DFT results

crystal  space group  functional  E_f [eV per atom]
monoclinic Sc2SbAsS6  Pm  r2SCAN+D3(BJ)  -1.26